Simulation summary

BaHgSbH (space group P4/nmm)
functional: PBEsol
atomic volume: 23.7 Å^3/atom

Sc4ZrZn (space group P4/mmm)
functional: r²SCAN+SOC
atomic volume: 22.6 Å^3/atom

Br2CsNa (space group R-3m), external pressure of 3 GPa
functional: r²SCAN
atomic volume: 31.4 Å^3/atom

PdRh (space group I4_1/amd)
functional: r²SCAN
atomic volume: 14.3 Å^3/atom

Li2Na2P2Sr (space group R-3m)
functional: PBEsol
atomic volume: 20.4 Å^3/atom

Ag4V (space group Fmmm)
functional: PBEsol
atomic volume: 15.9 Å^3/atom

SiGe (space group R-3m), -0.75% biaxial strain in the (0001) plane
functional: r²SCAN
atomic volume: 21.1 Å^3/atom

Co4Ta6TiV (space group Amm2)
functional: PET-OMat-S (machine-learned potential)
atomic volume: 15.1 Å^3/atom